Simulation summary

PBE0-D3(BJ)//ωB97X-D3(BJ) gives the reactant complex of the gas-phase protolysis MoO2Br2 + CH3CH2OH → MoO2(CH3CH2O)Br + HBr (singlet) (remark: not checked against measurements) a ΔH(298 K) relative to separated reactants of -43.3 kJ mol⁻¹. r²SCAN+rVV10 predicts that SiHCl<sub>3</sub> on the fluorinated rutile SnO<sub>2</sub>(110) surface carrying 4.7 terminal and 4.7 bridging F atoms per nm² (not dissociated, surface concentration 0.78E14 cm-2) (remark: at best metastable, as a reacted form is lower in r2SCAN+rVV10) has an E<sub>def</sub>(surface) of 0.01 eV, an E(adsorbate in adsorbed geometry) − E(relaxed free adsorbate) of 0.00 eV, an adsorbate-surface interaction energy E<sub>int</sub> at the adsorbed geometry of -0.44 eV, an adsorption energy contribution from nonlocal vdW correlation of -0.31 eV, a change in zero-point energy upon adsorption of 0.01 eV and a highest adsorbate harmonic frequency of 2300 cm-1. r²SCAN+rVV10 gives a single Au adatom on Ir(111) under 3% of biaxial compression a minimum adatom–Ir distance in the ground-state adsorption geometry of 2.68 angstrom, an adatom z coordinate at its ground-state site, with the clean surface's topmost atom at z = 0 of 2.20 angstrom, a Bader charge at the lowest-energy site of -0.05 e, an adatom local spin magnetic moment, magnitude, by Hirshfeld analysis at the energetically most favorable site of 0.00 Bohr magnetons and a ΔE<sub>hcp</sub>-fcc of 0.068 eV. RPBE//rev-vdW-DF2 predicts that the elementary step HI* → H* + I* over the silicon-terminated (112) facet of tetragonal WSi<sub>2</sub> with chlorine preadsorbed at 4.8 atoms nm⁻² (surface cell area 1.24 nm²) (remark: the surface itself rearranges; the layer rearranges into a higher form than its reference, and a lower one may exist) has a reverse activation barrier from the separately adsorbed products of 1.23 eV. r²SCAN+rVV10 gives (001)-oriented polar orthorhombic ZrO<sub>2</sub> (space group Pca2_1) between short-circuited oxygen-terminated IrO<sub>2</sub>(100) electrodes (8 cation planes thick, rutile IrO2 strained to fit the film, single domain, polarization counted from cubic fluorite, polarized from bottom to top, with one O moved from the film's outermost layer into the electrode at the bottom interface, one per 80 Å², neutral cell, planes counted from the interface that the polarization points away from) (remark: not checked against measurements; an electrode reconstructed; the film didn't stay uniform, so its phase and any polarization are only the starting ones) a DOS at the Fermi level in cation layer 7 of 0.0019 per eV per cation and a DOS at the Fermi level in cation layer 8 of 0.035 per eV per cation. DFT (PBEsol) predicts that Ga at the Σ5 (001) twist grain boundary in bcc Mo (areal solute density 1/0.99 nm⁻²) (remark: only its sign in r2SCAN was checked against measurements) has an effect of solute on work of separation, per solute atom, Rice-Wang (positive = cohesion-enhancing, negative = embrittling), without solute rearrangement to other surface sites of -1.04 eV. harmonic transition-state theory on r²SCAN+rVV10//rev-vdW-DF2 gives the reaction ZrBr<sub>4</sub>* + H* → ZrBr<sub>3</sub>* + HBr* on Al-terminated D023-ZrAl<sub>3</sub>(110) (remark: the same calculation in rev-vdW-DF2 missed its lab check on barriers; the path's real top is probably higher; only an estimate, as no saddle converged) a base-10 logarithm of the per-site forward rate constant in s⁻¹ at 200 °C and unit coverages of -11.5, a base-10 logarithm of the per-site forward rate constant in s⁻¹ at 300 °C and unit coverages of -6.9, a base-10 logarithm of the per-site forward rate constant in s⁻¹ at 400 °C and unit coverages of -3.6 and a log10 of the reverse rate constant in s⁻¹ at 300 °C, per site at unit coverages of 13.0. r²SCAN+rVV10 with HSE06 band edges gives a rhenium substitutional on antimony (Re<sub>Sb</sub>) in rhombohedral Sb<sub>2</sub>Te<sub>3</sub> in R-3m (Δμ<sub>i</sub> = 0 for all elements, relative to the elemental phases) (remark: an unsure finite-size correction; a lower state may be missing; not checked against measurements) a formation energy with the Fermi level at midgap of 1.70 eV and a ground-state defect charge for E<sub>F</sub> − E<sub>V</sub> = E<sub>g</sub>/2 of 1 e. HSE06 on r²SCAN+rVV10 geometries gives Cd-doped wurtzite ZnO with Cd on 25% of cation sites (film orientation (0001), +2% biaxial strain, single quasi-random Zn<sub>36</sub>Cd<sub>12</sub>O<sub>48</sub> supercell, lowest unconstrained path located for switching 48 formula units) (remark: not checked against measurements) a ΔE<sub>sw</sub> (switching barrier) of 46.9 meV per formula unit. DFT (r2SCAN) predicts that an O atom (bonded to 1 In, 1 Ga and 1 Zn; 3.80 Å from the defect) at interstitial H (charge +1; as a hydroxyl; nearest metals Ga at 2.2 Å, Zn at 2.4 Å, Zn at 2.4 Å, Zn at 2.5 Å and In at 2.7 Å) in melt-quenched amorphous InGaZnO<sub>4</sub> (quench rate 3 K/ps) (remark: such values missed their lab check; a learned potential made the glass; the sign means little, as η is near 1) has an oxygen-17 quadrupolar coupling C_Q of -3.06 MHz and a quadrupolar asymmetry of 0.90. DFT (r2SCAN) gives a gold substitutional on lithium (Au<sub>Li</sub>) in ferroelectric LiTaO<sub>3</sub> (remark: the spin is unsure) a number of unpaired electrons (q = +4) of 0.0, a number of unpaired electrons (q = +3) of 1, a number of unpaired electrons (q = 0) of 0.0 and a local magnetic moment on the Au atom in charge state +3, within its PAW sphere of 0.37 Bohr magnetons. DFT (r2SCAN) gives the boron–boron complex (B<sub>C</sub>–B<sub>Si</sub>) in 4H-SiC in P6<sub>3</sub>mc (4H polytype, charge -1, Cs symmetry, local vibrational mode: the only one, mainly a stretch of C-B, in a phonon gap) (remark: its lab check passed, but had no case like this) a harmonic frequency of 718 cm-1 and a harmonic wavenumber for ¹²C → ¹³C isotopic substitution at a site 1.70 Å from the B atom of the defect of 703 cm-1. PBEsol ΔSCF on r²SCAN+rVV10 geometries predicts that a surface Al atom (bonded to 5 O; 2.5 Å below the adsorbate-free surface's top heavy atom) beside reacted InMe3 (split into C2H6In (on O) and CH3 (on Al)) on bare, unpassivated amorphous Al<sub>2</sub>O<sub>3</sub> (at a coverage of 0.90/nm²) (remark: its lab check passed, but had no case like this; one small patch, and a learned potential made the glass; its calibration, in a metal, may not carry over; other products may be lower) has an Al 2p3/2 binding energy (referenced to the vacuum level of the adsorbate-free surface, calibrated to one measured line) of 80.27 eV. binary-encounter-Bethe (BEB) theory on Hartree-Fock orbitals with an ωB97M-V threshold gives gaseous AsH2(SH) (name: (sulfanyl)arsine) (remark: not checked against measurements) an electron-impact total ionization cross section (TICS) at 10 eV of 0.0614 Å² and an electron-impact total ionization cross section (TICS) at 12 eV of 0.795 Å². LC-ωPBE-D3(BJ)/SMD//B3LYP-D4 with no outer waters gives the reaction [ReO<sub>3</sub>(OH)(H<sub>2</sub>O)] + C<sub>4</sub>H<sub>6</sub>O<sub>6</sub> ⇌ [ReO<sub>3</sub>(C<sub>4</sub>H<sub>5</sub>O<sub>6</sub>)(H<sub>2</sub>O)] + H<sub>2</sub>O in aqueous solution (ligand, in any protonation state: L-tartrate) (remark: not checked against measurements, and ωB97M-V/SMD's mean absolute error on binding constants is 9.3 log units) a log K value for the reaction at 25 °C of -1.7. HSE06+rVV10 on r²SCAN+rVV10 geometries predicts that Zr adatom on a free-standing h-BN monolayer with a 21.8° 5-7 grain boundary with N-N bonds (remark: not checked against measurements; a trap on the path costs more to leave; from below, a trap on the path costs more to leave; the highest hop lies on one face, not in the crossing; assumes that the spin changes freely) has an E<sub>a</sub> for penetration of the sheet from above, from the landing site of 0.72 eV and a bottom-to-top penetration barrier (E<sub>b</sub>) from the as-landed adsorbed state of 0.76 eV. ωB97M-V/SMD//B3LYP-D4 gives the fourth transition state in the aqueous cleavage of the Ti-O bond of Ti(OH)3-OTi(OH)3 (a cluster model of TiO2) by HO2⁻ (keeping its O-O bond) (3 further explicit waters, etchant at 1 mol/L, a path on which the metal first binds the new group; at this point: Ti-O breaks) a Wiberg bond index (WBI) for the Ti-O bond to the departing group of 0.10, an IAO charge on the central Ti atom of 1.47 e and a leaving-oxygen IAO charge of -0.71 e. DFT (r2SCAN) gives an O atom (bonded to 2 In and 1 Ga; 2.95 Å from the defect) at interstitial H (charge +1; as a hydroxyl; nearest metals Zn at 2.4 Å, Zn at 2.4 Å, In at 2.7 Å, In at 2.9 Å and Ga at 3.0 Å) in a-InGaZnO (In:Ga:Zn = 3:1:1) (remark: not checked against measurements; a learned potential made the glass; without the cell's charged background, about 0.2 eV higher per unit of positive charge; with the core hole its sign may differ) an O 1s BE shift (initial state only) vs. mean O BE of the defect-free film of 0.39 eV and an initial-state ΔBE(O 1s) vs. the same atom without the defect of 0.17 eV. TASK on r²SCAN geometries gives H-doped cubic SrTiO<sub>3</sub> (Pm-3m) with 2.08% of the O sites substituted (1.0×10²¹ cm⁻³) (neutral dopants in a periodic supercell, undoped r2SCAN lattice parameters, without SOC) (remark: the same calculation in HSE06 missed its lab check) a calculated electron-induced band gap change in the pristine host (jellium model, equal carrier density) of 0.101 eV, an optical effective mass for the same electron doping modelled by a uniform neutralising background instead of dopants of 0.763 m_0 and an unscreened plasma frequency of the undoped host with the same number of electrons in a jellium background of 1.38 eV. hybrid DFT (HSE06) predicts that Nb on Hf's site next to interstitial F in monoclinic HfO2 in P21/c (charge +1, spin 1/2, about C1 symmetry, nucleus: Hf with 7 O at 2.06 to 2.27 Å and 1 F at 2.23 Å, 2.2 Å from the atom with the most spin) (remark: the isotropic part lacks core polarization) has an isotropic component of the ¹⁷⁷Hf hyperfine tensor of -8.58 MHz and a dipolar ¹⁷⁷Hf hyperfine coupling constant T (A∥ = a<sub>iso</sub> + 2T) of 1.08 MHz. HSE06 ΔSCF on r²SCAN geometries predicts that the arsenic–carbon complex (As<sub>Ga</sub>–C<sub>As</sub>) in GaAs (gallium arsenide) (charge -1, atom: C with 1 As at 2.05 Å and 3 Ga at 2.05 to 2.08 Å, part of the defect) (remark: such values missed their lab check; one k-point can split like atoms by about 0.3 eV) has a C 1s core-level shift with respect to C_As in the -1 charge state of -0.04 eV. r²SCAN+rVV10 predicts that held-flat layered hexagonal Al<sub>0.75</sub>Sc<sub>0.25</sub>N with 6.25% O substituting on the anion sublattice and 2.08% charge-compensating vacancies on the cation sublattice (wz (0001) in-plane lattice, ε<sub>∥</sub> = 0%, 1 SQS, Al<sub>35</sub>Sc<sub>12</sub>N<sub>45</sub>O<sub>3</sub>) has a unit-cell volume per cation site of 20.06 Å3, a lattice constant ratio (c/a) of 1.386 and a mean biaxial stress (tension positive) of -26.4 GPa. optB88-vdW//rev-vdW-DF2 predicts that the step Al(C<sub>2</sub>H<sub>5</sub>)<sub>3</sub>* + CuCl* → Al(C<sub>2</sub>H<sub>5</sub>)<sub>3</sub>Cl* + Cu* on θ-CuAl<sub>2</sub>(101) terminated by Al/Cu (remark: the same calculation in rev-vdW-DF2 missed its lab check; the path's real top is probably higher; only an estimate, as no saddle converged) has a reaction barrier referenced to the separately adsorbed reactants of 0.95 eV. binary-encounter-Bethe (BEB) theory on G0W0 levels//ωB97X-D3(BJ) gives gaseous AsMe2(NiPr2) (name: (diisopropylamino)dimethylarsine) (remark: not checked against measurements) an electron energy at which the ionization cross section peaks of 70 eV. DFT (r2SCAN) gives Ti2N in P42/mnm (anti-rutile-type structure, in tension along [001], other stresses relaxed) a true stress σ at a tensile strain of 30% of 41.9 GPa, a true stress σ at a tensile strain of 32.5% of 41.5 GPa and a true stress σ at a tensile strain of 35% of 40.9 GPa. HSE06 on r²SCAN geometries gives 3C-SiC (F-43m) with Mg on 1.56% of the C sites (7.6×10²⁰ cm⁻³) (periodic array of neutral dopants, at the undoped r2SCAN lattice, site symmetry 3m, no spin-orbit coupling) (remark: not checked against measurements; another form is close in energy, and other methods may prefer it) a valence-band velocity renormalisation factor relative to the pristine band, unfolded, at one hole per dopant of 0.90, a retained unfolding weight (valence band, at the level for 1 hole per dopant) of 83 %, a share of the band on Mg in the valence band at the level that one hole per dopant would reach of 0.1 % and a share of the band on the replaced atom before doping, valence band, at the level that one hole per dopant would reach of 1.1 %. r²SCAN on r²SCAN+rVV10 geometries predicts that reacted C2H4 (turned into C3H7 (with CH3 from the slab, on Si)) on silicon (111) surface with one CH<sub>3</sub> bonded to every outermost atom (at a coverage of 0.87/nm²) (remark: other products may be lower) has an adsorbate-induced vacuum level shift relative to the adsorbate-free surface of -0.03 eV. PBEsol on r²SCAN geometries gives Zr at an Pd site in a-Pd<sub>80</sub>Si<sub>20</sub> (average over sites) (remark: not checked against measurements; a learned potential made the glass) an E<sub>sub</sub> (vs. bulk Zr and bulk Pd) of -1.47 eV. LDA on r²SCAN+rVV10 geometries predicts that a shorted capacitor of polar (Pca21) Hf0.5Zr0.5O2 (001) between Ta-ended TaN(111) electrodes (8 cation planes thick, ordered alloy, rock-salt TaN strained to fit the film, abrupt single-domain model, polarization counted from cubic fluorite, with 1/2 H added for each outermost cation at its top interface, polarized away from the top interface) (remark: not checked against measurements) has an E<sub>z</sub> in the film (+z along the out-of-plane polarization) of 4.7 MV/cm. HSE06 ΔSCF on r²SCAN+rVV10 geometries predicts that a Cl atom (in Cl5Si2; bonded to Si; accepting an H bond from O) of the adsorbed product of the step O-H* + Si2Cl6 → O-Si(SiCl3)Cl2* + HCl (SiCl3 = trichlorosilyl) on hydroxylated (010) surface of β-Ga<sub>2</sub>O<sub>3</sub> with OH densities of 5.8 nm⁻² (terminal) and 5.8 nm⁻² (bridging) (at a coverage of 0.73/nm²) (remark: its lab check passed, but had no case like this; the product may have lower forms) has a Cl 2p3/2 binding energy (referenced to the vacuum level of the adsorbate-free surface, calibrated to one measured line) of 203.35 eV. detailed balance with unit sticking on optB88-vdW//rev-vdW-DF2 gives AlCl3 adsorbed on Al/Ru-terminated RuAl(110) (remark: the same calculation in rev-vdW-DF2 missed its lab check on binding energies) a common logarithm of the desorption rate coefficient k<sub>des</sub> in s⁻¹ at 200 °C of -7.1, a common logarithm of the desorption rate coefficient k<sub>des</sub> in s⁻¹ at 300 °C of -3.1 and a common logarithm of the desorption rate coefficient k<sub>des</sub> in s⁻¹ at 400 °C of -0.3. HSE06 ΔSCF on r²SCAN+rVV10 geometries predicts that an O atom (in C2H3O2; bonded to C, and to 2 Y of the surface) of reacted acetic acid (split into C2H3O2 (on Y) and H (on O)) on hydroxylated bixbyite Y2O3(111), with 3.1 bridging OH per nm² (coverage 0.52 per nm²) (remark: not checked against measurements; other products may be lower) has an O 1s binding energy minus that of O bonded to C in gaseous AcOH of -2.37 eV.